DFT results

* Si(100)-(2×1), with one H on each dimer atom, gain peak (mostly the Si-H stretch of SiH bonded to three Si) in the infrared difference spectrum (after less before, reacting groups only, field normal to the surface, 20 cm-1 line width) of the step Si-H* + Si(nPr)Cl3 → Si-Si(nPr)Cl2* + HCl, 1.2 nm² cell: r2SCAN+rVV10 (remark: not checked against measurements; this method's intensities are noisy on Si and Ge, and weak ones by twofold or more; the product may have lower forms) infrared intensity gained (per cell, as that of one line of the same height) 12 km/mol
* a-SiO2 surface at a coverage of 4.1 OH/nm², gain peak (mostly the antisymmetric C-H stretch of CH3 bonded to Si) in the infrared difference spectrum (after less before, reacting groups only, field normal to the surface, 20 cm-1 line width) of the step O-H* + SiMe3Cl → O-SiMe2Cl* + CH4, 1.5 nm² per periodic cell: r2SCAN+rVV10 (remark: not checked against measurements; one small patch, and a learned potential made the glass; the product may have lower forms) infrared intensity gained (per cell, as that of one line of the same height) 2.3 km/mol